DFT results

Calculations on ordered W0.125Mo0.875 (P2/m) ((100) in-plane biaxial strain of -2.4%) with LDA (remark: doubtful) yield an E(ε) − E(0) of 24.53 meV atom⁻¹. Calculations on zinc-blende InAs (F-43m) (+1.5% uniaxial strain along [111]) with PBEsol yield an E(ε) − E(0) of 1.632 meV atom⁻¹ and a uniaxial tensile stress (negative in compression) of 1.288 GPa. With PET-OMAD-S (machine-learned potential), we obtain for PbBaS2 (R-3m) (uniaxial strain ∥ [11-20]: -3%, transverse dimensions constant) an E(ε) − E(0) of 6.950 meV atom⁻¹ and a uniaxial tensile stress (negative in compression) of -2.617 GPa. With r2SCAN, we obtain for ordered Hf0.25Zr0.75O2 (Pmm2) ((100) in-plane biaxial strain of +0.8%) an E(ε) − E(0) of 1.090 meV atom⁻¹ and an average in-plane stress (tensile positive) of 2.252 GPa. With EAM (force field), we obtain for D022 Al3Ta ([110] axis strained uniaxially by +1%) an E(ε) − E(0) of 0.671 meV atom⁻¹ and a uniaxial tensile stress (negative in compression) of 1.228 GPa. Calculations on ordered Si0.5Ge0.5 (P2/c) ((001) in-plane biaxial strain of +4.5%) with PET-MAD-S 1.6 (machine-learned potential) yield an E(ε) − E(0) of 33.16 meV atom⁻¹ and an average in-plane stress (tensile positive) of 6.411 GPa. Calculations on SnCsI2Br perovskite (P4/mmm) (uniaxial strain ∥ [100]: +1.5%, transverse dimensions constant) with PET-MAD-S 1.6 (machine-learned potential) yield an E(ε) − E(0) of 1.217 meV atom⁻¹ and a uniaxial tensile stress (negative in compression) of 0.550 GPa. With MACE-MPA-0 (machine-learned potential), we obtain for PdFe3N (Pm-3m) (+3% equibiaxial strain in (001), other strain components zero) an E(ε) − E(0) of 19.64 meV atom⁻¹ and an average in-plane stress (tensile positive) of 8.850 GPa. Calculations on ordered Ga0.125Al0.875P (Pm) ([010] axis strained uniaxially by +1%) with GFN1-xTB (tight binding) yield an E(ε) − E(0) of 0.680 meV atom⁻¹ and a uniaxial tensile stress (negative in compression) of 0.976 GPa. With Stillinger-Weber (force field), we obtain for Hg5S2Se2Te (Imm2) (applied [010]–[100] shear of +4.5%) an E(ε) − E(0) of 2.573 meV atom⁻¹ and a shear stress component of 0.656 GPa. Calculations on Te-I ((0001) in-plane biaxial strain of +1.5%) with LDA yield an E(ε) − E(0) of 1.844 meV atom⁻¹ and an average in-plane stress (tensile positive) of 0.619 GPa. Calculations on ordered Sn0.5Ge0.5Se2 (P-3m1) ((0001) in-plane biaxial strain of -1%) with r²SCAN+D3(BJ) yield an E(ε) − E(0) of 2.364 meV atom⁻¹ and an average in-plane stress (tensile positive) of -1.492 GPa. With PBE, we obtain for Ag2Se (Fm-3m) (+2.4% equibiaxial strain in (001), other strain components zero) an E(ε) − E(0) of 7.816 meV atom⁻¹ and an average in-plane stress (tensile positive) of 2.471 GPa. With PET-OMat-S (machine-learned potential), we obtain for Sn4AuIn4Ag (C2) ((010) in-plane biaxial strain of +0.8%) an E(ε) − E(0) of 0.473 meV atom⁻¹ and an average in-plane stress (tensile positive) of 0.345 GPa. With PET-OMat-S (machine-learned potential), we obtain for BaSrZrNbO6 (F-43m) (+1.6% biaxial strain in the (110) plane) an E(ε) − E(0) of 5.915 meV atom⁻¹ and an average in-plane stress (tensile positive) of 4.043 GPa. Calculations on SnZn2SiO6 (R3) (+2.4% equibiaxial strain in (0001), other strain components zero) with rigid-ion Morse (force field) yield an E(ε) − E(0) of 15.57 meV atom⁻¹ and an average in-plane stress (tensile positive) of 9.519 GPa. With PET-OMat-S (machine-learned potential), we obtain for ordered TiGa0.5Al0.5 (Cmmm) ((100) in-plane biaxial strain of -0.75%) an E(ε) − E(0) of 1.131 meV atom⁻¹ and an average in-plane stress (tensile positive) of -1.491 GPa. Calculations on ordered Mg0.5Zn0.5O (P3m1) ((0001) in-plane biaxial strain of +0.8%) with PET-MAD-S 1.6 (machine-learned potential) yield an E(ε) − E(0) of 0.940 meV atom⁻¹ and an average in-plane stress (tensile positive) of 1.580 GPa. Calculations on L10 AgAu (P4/mmm) ([100] axis strained uniaxially by -3%) with EAM (force field) yield an E(ε) − E(0) of 6.438 meV atom⁻¹ and a uniaxial tensile stress (negative in compression) of -4.362 GPa. Calculations on ordered Ga0.25In0.75Sb (Amm2) ([010] axis strained uniaxially by +1.2%) with SevenNet-l3i5 (machine-learned potential) yield an E(ε) − E(0) of 0.561 meV atom⁻¹ and a uniaxial tensile stress (negative in compression) of 0.429 GPa. Calculations on MoW3GeSi7 (Cm) ((001) in-plane biaxial strain of +3.6%) with SevenNet-l3i5 (machine-learned potential) yield an E(ε) − E(0) of 37.04 meV atom⁻¹ and an average in-plane stress (tensile positive) of 11.02 GPa. Calculations on Sn2PbBaO6 (P4/mmm) (applied [100]–[001] shear of +1.2%) with PBEsol yield an E(ε) − E(0) of 0.527 meV atom⁻¹ and a shear stress component of 1.020 GPa. Calculations on AlGa2In2N5 (C222_1) ([010] axis strained uniaxially by -0.5%) with GFN1-xTB (tight binding) yield an E(ε) − E(0) of 0.081 meV atom⁻¹ and a uniaxial tensile stress (negative in compression) of -0.371 GPa. Calculations on ordered In0.5Ga0.5As (P3m1) ((11-20) in-plane biaxial strain of +0.75%) with PBEsol yield an E(ε) − E(0) of 0.955 meV atom⁻¹ and an average in-plane stress (tensile positive) of 0.884 GPa.